DFT results

We ran HSE06 hybrid DFT on Cs5GeBi2As (space group Pnma) and found that its theoretical lowest direct bandgap is 0.86 eV, its mass per unit volume is 4.94 g cm⁻³ and its energy relative to competing phases is 13 meV/atom.